{"formula": "Sc5GaN6", "sg": "C2/m", "xc": "GGA-PBEsol", "energy of formation [eV per atom]": -1.7}
{"formula": "Ca6Sc2N2Bi3Sb", "sg": "C2", "xc": "r²SCAN", "energy of formation [eV per atom]": -1.3}
{"formula": "Ti6CuTe2", "sg": "P-62m", "xc": "DFT-LDA", "remark": "doubtful: it includes the strain energy of another functional's geometry", "energy of formation [eV per atom]": -0.4}
{"formula": "HfSnPtS6", "sg": "Cm", "xc": "DFT-LDA", "remark": "doubtful: it includes the strain energy of another functional's geometry", "energy of formation [eV per atom]": -0.9}
{"formula": "YRuIrSi2", "sg": "I-4m2", "xc": "optB86b-vdW", "remark": "doubtful: it includes the strain energy of another functional's geometry", "energy of formation [eV per atom]": -1.0}
{"formula": "Ru5Ni3", "sg": "P3m1", "xc": "GGA-PBEsol", "energy of formation [eV per atom]": 0.1}
{"formula": "Nb5V3C3N5", "sg": "P3m1", "xc": "GGA-PBEsol", "energy of formation [eV per atom]": -0.9}
{"formula": "Mg2SeTe", "sg": "P3m1", "xc": "GGA-PBEsol", "energy of formation [eV per atom]": -1.0}
{"formula": "RhPdAs", "sg": "P-62m", "xc": "r2SCAN+D3(BJ)", "energy of formation [eV per atom]": -0.5}
{"formula": "Zr2Zn3Al2Sn", "sg": "F222", "xc": "DFT-LDA", "remark": "doubtful: it includes the strain energy of another functional's geometry", "energy of formation [eV per atom]": -0.4}
{"formula": "Na2SnICl3", "sg": "Amm2", "xc": "GGA-PBEsol", "energy of formation [eV per atom]": -1.4}
{"formula": "PdFeOTe", "sg": "P4/nmm", "xc": "DFT-LDA", "remark": "doubtful: it includes the strain energy of another functional's geometry", "energy of formation [eV per atom]": -0.6}
{"formula": "ScZrGa4", "sg": "Imm2", "xc": "HSE", "remark": "doubtful: it includes the strain energy of another functional's geometry", "energy of formation [eV per atom]": -0.6}
{"formula": "HgZn4Se3STe", "sg": "Pm", "xc": "optB88-vdW", "remark": "doubtful: it includes the strain energy of another functional's geometry", "energy of formation [eV per atom]": -0.6}
{"formula": "ZrO (zirconium monoxide)", "sg": "C2/m", "xc": "vdW-DF", "remark": "doubtful: it includes the strain energy of another functional's geometry", "energy of formation [eV per atom]": -2.6}
{"formula": "HgP2", "sg": "P4_32_12", "xc": "HSE", "energy of formation [eV per atom]": 0.0}